{"formula": "BaMgTi2O6", "sg": "Pmm2", "xc": "PBE", "volume [Å³/atom]": 14.1}